Formula & Space group & Case & Method & Remark & Result \\
\hline
SrCuSi & P6$_3$/mmc & - & MN12-L & - & density of states within about 0.2 eV of the Fermi level 0.713 states/eV per atom \\
PbSc$_2$RuO$_6$ & R3 & - & DFT-PBEsol & - & formation energy -2.22 eV/atom \\
SrScAg2 & P4/mmm & - & MS-B86bl & - & volume 24.8 Å³/atom \\
PbMg$_2$ZnSeTe$_3$ & Amm2 & using the HgMg$_2$ZnSeTe$_3$ cell parameters & DFT-r2SCAN & without LO-TO splitting & highest zone-center phonon frequency 296 cm-1 \\
In2Ga2As3Sb & P3m1 & +0.5% biaxial strain in the (0001) plane & DFT-r2SCAN & - & strain normal to the (0001) plane -0.216 % \\
InGa3P2As2 & P3m1 & at 4 GPa & DFT-r2SCAN & - & theoretical smallest direct gap 1.172 eV \\
B19 TiPt & Pmma & +3% uniaxial strain along [001] & DFT-PBEsol & - & density of states within about 0.2 eV of the Fermi level 0.976 states/eV per atom; mean Fermi velocity 3.391 10⁵ m/s; energy relative to the unstrained cell 10.54 meV/atom; uniaxial stress, positive in tension 7.186 GPa \\
NaLaRuH$_6$ & F$\bar{4}$3m & - & HISS & - & theoretical band gap 4.35 eV \\
Cd2MgS2Te & Imm2 & - & mBEEF & doubtful & hole mass (harmonic mean over directions) 0.471 m_e \\
VCr$_3$B$_8$ & P6/mmm & - & DFT-PBEsol & - & Poisson's ratio (Hill average) 0.224; longitudinal speed of sound in a polycrystal 9.777 km/s; transverse speed of sound in a polycrystal 5.831 km/s; elastic Debye temperature 982.6 K \\
Sr$_3$Bi$_2$Se$_6$ & R$\bar{3}$m & ε_[1$\bar{1}$00] = -1.5%, uniaxial & MACE-MPA-0+D3(BJ) (machine-learned potential) & - & volume 29.2 Å³/atom \\
SrSc2HfO6 & P-3m1 & - & DFT-PBEsol & doubtful & mean lattice thermal conductivity at 300 K 4.050 W/(m K); lattice thermal conductivity across the c axis at 300 K 4.547 W/(m K); lattice thermal conductivity along the c axis at 300 K 3.056 W/(m K); mean lattice thermal conductivity at 300 K with a single isotope of each element 4.054 W/(m K) \\
BaRu2GeAs & I4mm & - & HISS & - & lowest optical phonon at the zone centre (negative if imaginary) 95.06 cm⁻¹ \\
Cd4Sn2SeTe5 & P3m1 & - & DFT-r2SCAN & - & density of states within about 0.4 eV of the Fermi level 0.156 states/eV per atom \\
Sn$_4$AsSbBr$_2$ & P2/m & - & N12-SX & - & theoretical band gap 0.00 eV \\
TaTiNb4Si4 & P4/m & +1% biaxial strain in the (001) plane, other dimensions held & rev-vdW-DF2 & - & density of states within about 0.2 eV of the Fermi level 0.565 states/eV per atom \\
MnFe$_2$Ni & I4/mmm & under biaxial strain of +2% in the (001) plane, other dimensions fixed & PBEsol+DMFT & - & largest lasting moment of a d shell in the paramagnet 1.999 μB; largest instantaneous moment of a d shell 2.761 μB; mass enhancement of the quasiparticles 3.535 \\
Pd$_7$Cd & Fm$\bar{3}$m & ε_[110] = +2.4%, uniaxial & HISS & doubtful & volume 15.4 Å³/atom \\
PtSeTe & P$\bar{3}$m1 & - & optB88-vdW & - & lowest optical phonon at the zone centre (negative if imaginary) 36.02 cm⁻¹ \\
MgCu$_6$In & P$\bar{6}$m2 & - & DFT-r2SCAN & - & volume 13.4 Å³/atom \\
TaCu$_3$ & Pm$\bar{3}$m & - & DFT-PBEsol & - & formation energy 0.36 eV/atom \\
LaMn$_2$O$_6$ & P$\bar{3}$1m & - & DFT-PBEsol & - & transverse speed of sound in a polycrystal 3.055 km/s; elastic Debye temperature 448.5 K \\
ZnAlPSe & R3m & - & PET-OMat-S (machine-learned potential) & - & lowest optical phonon at the zone centre (negative if imaginary) 78.21 cm⁻¹; mean lattice thermal conductivity at 300 K 19.78 W/(m K); lattice thermal conductivity across the c axis at 300 K 21.30 W/(m K); lattice thermal conductivity along the c axis at 300 K 16.76 W/(m K); mean lattice thermal conductivity at 300 K with a single isotope of each element 20.81 W/(m K) \\
Cs2TeO3 & P321 & - & DFT-r2SCAN & - & static dielectric constant 8.5 \\